- triclinic In2CrMnO6 in P1: r2SCAN+rVV10 maximum spin magnetic moment on a single atom 3.500 μB
- tetragonal La2Ir4GaAs3 in P-4m2, neutral point defect V_As (5-fold site), 30-atom host supercell, chemical potentials taken from the elemental phases: r2SCAN defect formation energy 3.00 eV
- (010)-oriented monoclinic CaWO4 surface in P2/c, t_film = 17.3 Å: HSE12+SOC calculated band gap Eg 5.70 eV
- Mg2SeI2, Sb substituting for Se in a sheet, 1 in 7: HSE06 substitution energy E_sub 3.11 eV
- tetragonal KNbO3 in P4mm, point defect Se_O (next to 2 Nb), sublattice concentration 1/24: SevenNet-0 (machine-learned potential) substitution energy E_sub 4.34 eV
- (101)-oriented tetragonal Ti3Rh2Pd surface in P4/mmm, t_film = 11.2 Å: HSE12s calculated band gap Eg 0.00 eV
- (110)-oriented tetragonal Ag4TeSe5 surface in I4/m, t_film = 18.5 Å: HSE06 vacuum work function 5.10 eV
- (010)-oriented monoclinic LaNiO3 surface in C2/c, t_film = 8.2 Å: SevenNet-0 (machine-learned potential) (remark: doubtful) E_surf 0.93 J m⁻²
- (11-20)-oriented hexagonal ScZnIn surface in P63mc, t_film = 4.5 Å: r2SCAN E_surf 1.21 J m⁻²
- (100)-oriented tetragonal Ga8Sn surface in I4/mmm, t_film = 8.7 Å: PBEsol E_surf 0.57 J m⁻²
- triclinic Nb5S2 in P-1, neutral point defect V_S, 28-atom simulation cell: r2SCAN mean outward displacement of first-shell atoms from the defect site -0.111 Å, largest host-atom relaxation distance 0.319 Å
- monoclinic CsPdTe in C2/m, neutral point defect V_Pd, 36-atom simulation cell: r2SCAN+SOC electronic DOS in a window of about ±0.4 eV centered on the Fermi energy 0.419 states/eV per atom
- cubic V3Al2C in P4132, point defect B_C, sublattice concentration 1/4: HISS electronic DOS in a window of about ±0.4 eV centered on the Fermi energy 0.325 states/eV per atom
- (001)-oriented monoclinic AgSbS2 surface in P2/c, t_film = 10.8 Å: HSE12 electron affinity χ 3.71 eV
- HfZr2Ag, (110) film, about 9 Å thick, with Sc for the outermost Zr: PBEsol electronic DOS in a window of about ±0.2 eV centered on the Fermi energy 1.058 states/eV per atom
- tetragonal CaAgAl6 in P4/mmm, neutral point defect V_Al (4-fold site), 32-atom simulation cell: r2SCAN-L electronic DOS in a window of about ±0.4 eV centered on the Fermi energy 0.284 states/eV per atom
- monoclinic Sc3Co2RhPt6 in C2/m: HSE06 electronic DOS in a window of about ±0.4 eV centered on the Fermi energy 0.314 states/eV per atom, near-EF spin polarization -36.96 %, maximum spin magnetic moment on a single atom 2.423 μB
- Ti5Co3Al2 in P4/mmm: r2SCAN near-EF spin polarization 38.91 %, maximum spin magnetic moment on a single atom 1.468 μB
- trigonal La3Sb2S in P-3m1, neutral point defect S_Sb, 24-atom host supercell, chemical potentials taken from the elemental phases: MS-PBEl (remark: doubtful: it includes the strain energy of another functional's geometry) defect formation energy -1.44 eV
- tetragonal Zr2TiNb2N5 in I4mm, point defect C_N (next to 2 Nb and 4 Zr), sublattice concentration 1/25: PBEsol substitution energy E_sub 1.66 eV
- rhombohedral Hf2BTe in R-3m, neutral point defect V_Te, 28-atom simulation cell: optB88-vdW electronic DOS in a window of about ±0.4 eV centered on the Fermi energy 0.411 states/eV per atom
- Zr3As2, slab model of the (001) surface, t ≈ 10 Å, outermost Zr atoms replaced with Ti: HSEsol calculated band gap Eg 0.00 eV
- orthorhombic La2Cu4Ga3Sn in C222, point defect Zn_Ga (5-fold site), sublattice concentration 1/9: N12 electronic DOS in a window of about ±0.4 eV centered on the Fermi energy 0.577 states/eV per atom
- tetragonal Ti2Pt2NiCuZn2 in P-4m2, neutral point defect V_Ni, 32-atom simulation cell: r2SCAN electronic DOS in a window of about ±0.4 eV centered on the Fermi energy 0.668 states/eV per atom